DFT results

compound  space group  functional  remark  E_f [eV per atom]  measured
Fe₆ZnGe  P4/mmm  hybrid DFT (HSE06)  doubtful: it relaxed to a cell whose proportions differ from the given one's by over 8%  -0.05  -
Sr₂Al₃Ge  P6̄m2  SevenNet-0 (machine-learned potential)  -  -0.36  -
Mn2Co3Al  Cmmm  rev-vdW-DF2  doubtful: it includes the strain energy of another functional's geometry  -0.22  -
A15 Mo₃Al  Pm3̄n  rSCAN  doubtful: it includes the strain energy of another functional's geometry  -0.26  -
Cu₂TeI₆  R3̄  PET-OMat-S+D3(BJ) (machine-learned potential)  -  -0.38  -
TiNiCuAl  F4̄3m  DFT (LDA)  -  -0.52  -
ordered Cd₀.₂₅Hg₀.₂₅Zn₀.₅Te  R3m  DFT-PBEsol  -  -0.31  -
ScW₂Si₂  P4/mbm  DFT (LDA)  -  -0.34  -
Zn₅Ga₂S₈  I4̄m2  DFT (LDA)  doubtful: it includes the strain energy of another functional's geometry  -0.89  -
Ta5Pt  Cmmm  rev-vdW-DF2  doubtful: it includes the strain energy of another functional's geometry  -0.23  -
NbPd₂P₂  P3̄m1  PET-OMat-S (machine-learned potential)  -  -0.51  -
InAl₃BiAs₃  Pm  DFT (r2SCAN)  -  -0.38  -
Ag2HgSnS2Te2  C2  DFT (r2SCAN)  -  -0.24  -
TiTaMoAl  Pmmm  rMS-RPBEl  -  -0.19  -
InCu₂PSe₄  I4̄2m  DFT-PBEsol  -  -0.10  -
CsRbNa2BrCl3  Cm  DFT-PBEsol  -  -1.86  -
WMo₂Al  Ama2  hybrid DFT (HSE06)  doubtful: it includes the strain energy of another functional's geometry  -0.18  -
La2ScAu  P4mm  hybrid DFT (HSE06)  doubtful: it relaxed to a cell whose proportions differ from the given one's by over 8%  -0.38  -
alpha-GeSe  Pnma  r2SCAN-L  doubtful: it includes the strain energy of another functional's geometry  -0.22  formation enthalpy -50.3 kJ/mol (298.15 K, fluorine combustion calorimetry)
SrLaCu₂P₂  P3̄m1  rSCAN  -  -1.04  -
InGa₂NSb₂  Cm  hybrid DFT (HSE06)  -  0.03  -
Cd3Hg2Zn2Se7  R3m  DFT (r2SCAN)  -  -0.62  -
InSbSeTe₂  C2/m  r2SCAN+D3(BJ)  -  -0.35  -
In₅GaP₄Sb₂  C222  r2SCAN+rVV10  -  -0.26  -
PVO₄  I4₁/amd  DFT-PBEsol  -  -2.16  -
ordered CuGa₀.₅Al₁.₅  P4̄m2  WC  -  -0.18  -
In5P2As3  Cm  DFT (LDA)  doubtful: it includes the strain energy of another functional's geometry  -0.21  -
BaCaPCl  R3m  DFT (r2SCAN)  -  -1.90  -
CdMg2ZnSeTe3  Amm2  DFT (r2SCAN)  -  -0.84  -
Au₅Sn₂  P4/mmm  MACE-MPA-0 (machine-learned potential)  -  -0.04  -
KAgGeCl₆  F4̄3m  PET-OMat-S (machine-learned potential)  -  -1.08  -
KCd₂InTe₂Se₂  Fmm2  MS1  -  -0.62  -